Calculated properties

With DFT-r2SCAN, we obtain for ordered ScSe0.2S0.8 [R-3m, No. 166] a lowest principal resistivity ρ_min at room temperature (phonon scattering only) of 42.94 μΩ-cm.

With DFT-r2SCAN, we obtain for Cu5Zn8 [I-43m] a net magnetization of 0.0 μB/atom.